Simulation summary

rhombohedral Cu1 Pd2 Sn4 (space group R$\bar{3}$m, rhombohedral), at a pressure of 4 GPa; PET-OMAD-S (machine-learned potential); lowest zone-centre optic mode frequency (negative when imaginary): 62.26 cm-1
trigonal Ba3 Hf1 O9 Sn2 (space group P$\bar{3}$m1, trigonal); PBEsol (remark: doubtful); m$_h$* (harmonic average over directions): 1.091 m0
GdVO4 (space group P4/nbm), -3% uniaxial strain along [110]; HISS; lowest zone-centre optic mode frequency (negative when imaginary): 110.5 cm-1
BaLaZn2Si2 (space group P-3m1), +1% biaxial strain in the (0001) plane; sX-LDA; average DOS within approximately ±0.2 eV of the Fermi level: 0.562 states/eV per atom
orthorhombic Au3 Ga1 Sr2 (space group Pmm2, orthorhombic); PBEsol; Debye temperature from elastic wave velocities: 166.4 K
orthorhombic Se4 Te1 Zn5 (space group Imm2, orthorhombic); PBEsol; m$_h$* (harmonic average over directions): 0.234 m0; modulus of rigidity (Hill average): 27.74 GPa; isotropic Young's modulus in the Voigt–Reuss–Hill (VRH) scheme: 72.32 GPa; isotropic Poisson ratio (VRH): 0.304; longitudinal acoustic velocity (polycrystalline average): 4.242 km/s; v$_t$ (polycrystal): 2.252 km/s
rhombohedral Se5 Sn3 Te1 (space group R3, rhombohedral); DD-r²SCANH; calculated minimum direct energy gap: 1.207 eV
BeSe (space group P4/nmm), -0.5% uniaxial strain along [100]; r²SCAN+D3(BJ); average volume per atom: 18 A^3/atom
monoclinic Br2 K1 (space group C2/m, monoclinic), (100)-plane biaxial strain: +4.5%; PBEsol; E(ε) − E(0): 5.734 meV atom⁻¹; average in-plane stress (tensile positive): 0.494 GPa
trigonal In2 N3 Sc1 (space group P$\bar{3}$m1, trigonal), (0001) biaxial strain, ε$_∥$ = -1.5%, ε$_⊥$ = 0; MS2; E(ε) − E(0): 9.206 meV atom⁻¹; average in-plane stress (tensile positive): -7.491 GPa
orthorhombic Al1 Ir1 S1 (space group Pmn2$_1$, orthorhombic); rVV10; calculated minimum direct energy gap: 0.943 eV
trigonal S2 Se1 Te1 Ti2 (space group P3m1, trigonal); BEEF-vdW; average volume per atom: 23 A^3/atom
tetragonal Ag1 Ga1 Se2 (space group P$\bar{4}$m2, tetragonal), uniaxial strain ε = +0.8% along [110]; r²SCAN; lowest zone-centre optic mode frequency (negative when imaginary): 39.76 cm-1; lattice thermal conductivity at room temperature, averaged over x, y and z: 1.579 W/(m K); lattice thermal conductivity perpendicular to the c axis at room temperature: 1.849 W/(m K); lattice thermal conductivity parallel to c (300 K): 1.039 W/(m K); Tr(κ$_L$)/3 at room temperature with zero isotopic mass variance: 1.589 W/(m K) [expt.: unstrained Ag1 Ga1 Se2 (I-42d): thermal conductivity = 1.1 W/(m K) (single crystal, in the basal plane), thermal conductivity = 1 W/(m K) (single crystal, along c); unstrained Ag1 Ga1 Se2 (chalcopyrite, I-42d): thermal conductivity = 1 W/(m K)]
InBNAs (space group Amm2); optB88-vdW; m$_e$*: 0.18 m0
Cd6ZnSe7 (space group R3m); LDA; formation enthalpy: -0.5 eV/atom
orthorhombic La2 N1 O3 Pd2 (space group Fmmm, orthorhombic); r²SCAN (remark: without LO-TO splitting); highest Γ-point phonon frequency: 650 cm-1